Within a learned potential (on structures that it relaxed and DFT didn't), Fe1 Li2 O4 Sc1 (space group I-4m2, No. 119) (ion: O, by: vacancy, directions: 1) is found to have an Em(V_O) along the lowest-barrier path (MLIP) of 1.17 eV.